Calculated properties

DFT (r2SCAN) predicts that La2CoAgC (P4/mmm) has a La-5d N(EF) per eV per La atom of 0.56, a La-4f N(EF) per eV per La atom of 0.061, a Co-3d N(EF) per eV per Co atom of 0.46, an Ag-4d N(EF) per eV per Ag atom of 0.041 and a C-2p N(EF) per eV per C atom of 0.051. DFT (r2SCAN) gives Cs4Ag3SrF12 (Im-3m) a DOS at the Fermi level of 0.12 per eV per atom. DFT (r2SCAN) gives the barium palladium nitride Ba5PdN (C2/c) a total magnetic moment per atom of 0.04 μB/atom. r2SCAN+rVV10 predicts that Rb2NbSCl5 (I4mm) has a theoretical direct gap Eg^dir of 2.07 eV.